Calculated properties

Calculations on wolframite-type MnMoO4 (P2/c, no. 13) with r2SCAN+U yield a resultant moment per magnetic site with spin orientations relaxed of 0.00 μB.